First-principles data

formula; space group; theory; spontaneous polarization [μC/cm²]
PbBiO(AsO4); C2/m; r²SCAN, at 0 K, by one route; 0
Mg2Zr5O12; P-1; r²SCAN, at 0 K, by one route; 0